Simulation summary

non-crystalline WO₃, reaction W-O + H2 → W-H + H-O of one molecule with one W-O bond, at one 1.69 Å bond picked as typical, with the attacked W bonded to 5 O, and the leaving O to 1 W, with the molecule beside it, before it reacts by r2SCAN+rVV10 (remark: a learned potential made the glass; its cells are open ones, with large voids) → r(W_attacked–O_leaving) 1.69 Å, d(W–H) between the attacked atom and the attacking atom from the molecule 4.15 Å, internuclear distance r between the attacking and transferred H atoms of the molecule 0.75 Å, internuclear distance r from the migrating H to the leaving-group O 3.30 Å